{"compound": "YCrNbO7", "space_group": "#2", "method": "r²SCAN+rVV10", "density [g/cm³]": 4.55, "energy above competing phases [meV/atom]": 48, "cohesive energy [eV/atom]": 6.24}
{"compound": "Rh2PdAlSi2", "space_group": "Pnma", "method": "r2SCAN", "density [g/cm³]": 7.61, "cohesive energy [eV/atom]": 5.42, "states at Fermi level [per eV per atom]": 0.353}
{"compound": "Bi2O5", "space_group": "#15", "system": "NM calculation", "method": "r²SCAN+rVV10", "density [g/cm³]": 8.90, "cohesive energy [eV/atom]": 3.57, "states at Fermi level [per eV per atom]": 0.036}
{"compound": "Ti3WN6", "space_group": "#10", "system": "NM calculation", "method": "r2SCAN", "density [g/cm³]": 5.81, "cohesive energy [eV/atom]": 6.30, "states at Fermi level [per eV per atom]": 0.227}